Calculated properties

| Compound | System | Theory | Remark | Result |
|---|---|---|---|---|
| the aqueous equilibrium [Mo(H2O)6]³⁺ + C6H5O7³⁻ ⇌ [Mo(C6H5O7)(H2O)3] + 3 H2O | ligand, in any protonation state: citrate | ωB97M-V/SMD//B3LYP-D4 with no outer waters | this method missed its lab check; the method's mean absolute error on like measurements is 9.3 log units | log₁₀ K_bind (25 °C) 35.3; ΔG° of reaction at 25 °C -201.8 kJ/mol |
| amorphous In-Ga-Zn-O (In:Ga:Zn = 2:1:3) | Zn atom (bonded to 4 O; 3.37 Å from the defect) at interstitial H (charge -1; as H on metal; nearest metals Zn at 1.7 Å, In at 1.8 Å, Zn at 2.7 Å, Zn at 2.8 Å and Zn at 3.0 Å) | DFT (r2SCAN) | not checked against measurements; a learned potential made the glass; usually not the lowest form at this charge; includes a lasting rearrangement of the glass; without the cell's charged background, about 0.2 eV higher per unit of positive charge; with the core hole its sign may differ | initial-state Zn 1s core-level binding energy shift relative to the Zn average in the defect-free film 0.11 eV; Zn 1s binding energy shift without final-state effects, relative to the same atom in the absence of the defect -0.09 eV |
| Ga2O3 (amorphous) | Ga atom (bonded to 6 O; 3.31 Å from the defect) at an O vacancy with one H 2.5 Å away (charge -1; as H on metal; the missing O was bonded to 3 Ga; the metals nearest to the vacant site are Ga at 1.1 Å, Ga at 1.6 Å, Ga at 2.5 Å, Ga at 3.1 Å and Ga at 3.4 Å) | LAK on r2SCAN geometries | such values missed their lab check; a learned potential made the glass; metals trap two of the electrons | ⁷¹Ga C_Q 8.5 MHz |
| dissociation of SiH2OCH3* into SiHOCH3* and H* on the Si-terminated HfSi(210) surface (lattice parameters b < c < a) | - | RPBE//rev-vdW-DF2 | - | activation energy from the adsorbed reactant 0.30 eV |